Hf₂TeSe₃ (P3̄m1, trigonal) by r2SCAN+rVV10 shifted to the HSE06 gap => long-wavelength index of refraction 3.41, high-frequency dielectric constant 11.6, index of refraction at 589 nm 4.11, birefringence Δn at long wavelengths 0.694, birefringence Δn at 589 nm 1.254, threshold energy for direct absorption of 1 per micrometer 0.73 eV
Ba3SrAg4 (Pm) by r2SCAN => compression modulus 25 GPa
Ag₆Zn₆In (P6/mmm, hexagonal) by r2SCAN => unscreened intraband plasma energy 5.92 eV, unscreened plasma energy (minimum over polarisation directions) 5.69 eV, lowest volume plasmon energy Ep 10.13 eV, −Re(ε)/Im(ε) at a wavelength of 633 nm 1.2, αs (opaque sample) 22 %, light transmittance τv of a 10 nm layer 19 %
Al4SnS7 (Pmn21) by r2SCAN => atomic volume 23.9 Å³/atom
LaSc₂MgAu₄ (R3̄m, rhombohedral) by r2SCAN => imaginary part of the interband dielectric function at 3 eV 6.8, imaginary part of the interband dielectric function at 5 eV 9.4
ZrNiIn₂ (Cmcm, orthorhombic) by r2SCAN => imaginary part of the interband dielectric function at 3 eV 14, imaginary part of the interband dielectric function at 5 eV 11
Ba₃GeSe₅ (Pnma, orthorhombic) by r2SCAN+rVV10 => effective mass of electrons along the crystallographic b axis 0.48 mₑ, electron m* (∥ c) 1.5 mₑ, me* along a 1.9 mₑ
ZrTi₂Co (Cmcm, orthorhombic) by r2SCAN => DOS at EF 0.90 per eV per atom
Ag2TeI8 (C2/m) by r2SCAN+rVV10 => shortest Ag–I distance 2.76 Å, I–I nearest-neighbor distance 2.76 Å, shortest Te–I distance 2.94 Å
NpH₂Br₆ (Pnnm, orthorhombic) by r2SCAN+rVV10 => electric field gradient Vzz at H 0.56 ×10²¹ V/m², EFG asymmetry parameter η at the H site 0.03, magnitude of the H quadrupole coupling constant 0.039 MHz, highest ν_NQR(H) 0.029 MHz
RuIrGaAl (F4̄3m, cubic) by r2SCAN => 4d orbital population per Ru atom (occupied states) 7.6, normalized first moment of the occupied Ru 4d projected density of states about EF -2.13 eV, 5d orbital population per Ir atom (occupied states) 8.1, normalized first moment of the occupied Ir 5d projected density of states about EF -3.00 eV, 4s orbital population per Ga atom (occupied states) 0.9, normalized first moment of the occupied Ga 4s projected density of states about EF -7.96 eV
Mn₃Sn(PO₄)₆ (P1, triclinic) by r2SCAN+U => C11 125 GPa, C12 19.1 GPa, C13 48.1 GPa, C22 131 GPa, C23 52.4 GPa, C33 103 GPa
Ba2Sr6Ir (Fm-3m) by r2SCAN => local magnetic moment on Ba 0.05 Bohr magnetons
Ba₁₀N₅ClF₄ (R3̄m, rhombohedral) by r2SCAN => mean net atomic charge of Ba from Bader analysis 1.37 e, mean net atomic charge of N from Bader analysis -1.86 e, mean net atomic charge of Cl from Bader analysis -0.85 e, mean net atomic charge of F from Bader analysis -0.90 e
Ag₃NbSe₄ (P4̄3m, cubic) by r2SCAN+rVV10 => compression modulus 24 GPa
NaTlUCl₆ (P3̄1c, trigonal) by HSE06 => theoretical lowest direct bandgap 3.27 eV
VWP2 (P-3m1) by r2SCAN => average Bader volume of V 9.3 Å^3, average Bader volume of W 13.6 Å^3, average Bader volume of P 16.1 Å^3
Cs₂K₂RuO₄ (C2/m, monoclinic) by r2SCAN => 2p orbital population per O atom (occupied states) 5.0, occupied O 2p band centre relative to the VBM -2.57 eV
ScCoSi₃ (I4mm, tetragonal) by r2SCAN => imaginary part of the interband dielectric function at 3 eV 18, imaginary part of the interband dielectric function at 5 eV 11
PaCo2Ir (P4/mmm) by r2SCAN => small-sphere absorption in water over the 400–700 nm range 7.1 μm²/μm³, small-sphere absorption in water over the 700–1350 nm range 4.5 μm²/μm³
LaIr₅ (P6/mmm, hexagonal) by r2SCAN => modulus of rigidity 85.6 GPa, E 230 GPa, lateral contraction ratio ν 0.34, theoretical density 17.1 g/cm^3, bulk modulus −V(∂P/∂V) 237 GPa, universal anisotropy index (5G_V/GR + KV/KR − 6) 0.52
Ca₂AuZnN (P2₁/m, monoclinic) by r2SCAN => formation energy from the elements -0.75 eV/atom
Ni₁₀ZnP₃ (P3̄m1, trigonal) by r2SCAN => average Bader volume of Ni 10.6 Å^3, average Bader volume of Zn 11.6 Å^3, average Bader volume of P 12.0 Å^3
BaSn2P2 (P42mc) by r2SCAN+rVV10 => in-plane (ab) electron effective mass 0.31 mₑ, electron m* (∥ c) 1.3 mₑ